[GAM] Sn₅HgSe₆ (space group C2/m), V_Sn× center (site 1 of 3), 36-atom cell: electronic density of states near the Fermi level (within about 0.4 eV) = 0.343 states/eV per atom
[r2SCAN+rVV10+SOC] HfRuPtSi2 (space group I-4m2), (100) surface, 3.9 Å film (remark: doubtful: it includes the strain energy of another functional's geometry): E_surf = 2.16 J m-2
[r2SCAN+rVV10] CrIr₃ (space group Pm3̄m), Si_Cr center, 1 in 8 (remark: doubtful: it includes the strain energy of another functional's geometry): ΔE_sub = 0.32 eV
[WC] PdCuAl₂ (space group P4/mmm), V_Cu× center, 32-atom cell: electronic density of states near the Fermi level (within about 0.4 eV) = 0.221 states/eV per atom
[r2SCAN] CuSbSe (space group P2₁3): length of lattice vector a = 6.304 Å
[rMS-RPBEl] Sc₅Si₃ (space group P6₃/mcm), Pb_Si center, 1 in 12: electronic density of states near the Fermi level (within about 0.4 eV) = 0.619 states/eV per atom
[r2SCAN] Mo₄C₃Si (space group Pmm2), In_Si center, 1 in 4: electronic density of states near the Fermi level (within about 0.4 eV) = 0.385 states/eV per atom
[PBEsol] (100) In₂Al₃P₂As₃ surface (space group C2), 9.1 Å film: CBM depth below vacuum = 3.87 eV
[HSE06] (110) Ga₂NP surface (space group Pmc2₁), 12.1 Å film: calculated Eg = 1.98 eV
[HSE06] (112̄0) TiZnGa surface (space group P6̄m2), 16.7 Å film: vacuum work function = 4.68 eV
[mBEEF] MnAlTe4 (space group P2/m), sheet, 2 layers: total magnetic moment per atom = 0.47 μB/atom
[MS1] (100) Mg₂ZnO₃ surface (space group P4/nmm), 9.0 Å film: VBM depth below vacuum = 4.52 eV